formula	system	functional	remark	isotropic ¹⁷O hyperfine coupling [MHz]	principal ¹⁷O hyperfine value (smallest in size) [MHz]	principal ¹⁷O hyperfine value (middle in size) [MHz]	principal ¹⁷O hyperfine value (largest in size) [MHz]
amorphous InGaZnO4 of low density (5.24 g/cm³)	O atom (neighbours Ga at 1.84 Å (which has 3 O), Zn at 1.97 Å (4 O), In at 2.07 Å (5 O); 2.83 Å from the defect) at an O vacancy (charge +1; the missing O was bonded to 1 In, 1 Ga and 1 Zn; nearest metals Ga at 1.6 Å, Zn at 2.4 Å, In at 3.3 Å, Zn at 3.3 Å and Zn at 3.4 Å)	HSE06 on r2SCAN geometries	not checked against measurements; a learned potential made the glass; this form is never the stable one in HSE06	-50.7	-37.3	-38.5	-76.4